Sn₂SiC (P3m1, trigonal), +2% [0001] uniaxial strain, lateral dimensions fixed by DFT-LDA (remark: doubtful) → ⟨v_F⟩ 3.802 10⁵ m/s